First-principles data

[GGA-PBEsol] LaLuO3 (P3m1), (11-20) slab, d_slab = 7.5 Å: conduction band minimum below the vacuum level = 1.3 eV
[rev-vdW-DF2] SnGeSeTe (Pmc2_1), 2D form, 1-layer: E_f = -0.1 eV atom⁻¹
[r²SCAN] Zr6C5N (P-31m) (remark: doubtful: it includes the strain energy of another functional's geometry): E_f = -1.0 eV atom⁻¹
[GGA-PBE] Zr2PtCu, (110)-cut slab, around 9 angstroms thick, outermost copper swapped out for silver: work function Φ = 3.8 eV
[optB88-vdW] NiNbO4 (P2/c), (001) surface, 9.9 Å film: largest on-site spin moment = 0.746 μB
[GGA-PBE] NaKCl2 (R-3m), neutral V_{Na}, 28-site supercell, all Δμ = 0 relative to the elemental phases: defect formation enthalpy ΔHf = 4.9 eV
[GGA-PBE] InAlAsSb (R3m), (11-20) slab, d_slab = 8.6 Å: calculated bandgap = 0.9 eV
[GGA-PBE] NiCuAl (P3m1), (11-20) surface, 4.0 Å film: average nearest-neighbour interatomic distance = 2.434 Å, film thickness measured between the outermost atomic centers = 2.940 Å, min. internuclear distance = 2.373 Å
[AM05] SnGe3Si2N8 (Pm), neutral V_{Si} (site 1 of 2), 28-atom simulation cell (remark: doubtful: the moment doesn't fit the electron count, so bands are partly filled on this k-mesh): calculated max. energy gap near EF = 1.515 eV, calculated electronic gap between occupied and empty levels = 0.000 eV
[GGA-PBEsol] Cu3CdAl8 (Cmmm), Ag_{Cu} (site 2 of 2), sublattice concentration 1/6: electronic DOS in a window of about ±0.4 eV centered on the Fermi energy = 0.272 states/eV per atom
[r²SCAN] SrCaTe2 (P4/mmm): a-axis length = 4.636 Å, lattice parameter c = 6.554 Å, mass per unit volume = 4.515 g/cm^3, average nearest-neighbour interatomic distance = 3.277 Å, min. internuclear distance = 3.277 Å
[GGA-PBEsol] Ba2Si3Ge (Imm2), (010) slab, d_slab = 9.4 Å: work function Φ = 2.9 eV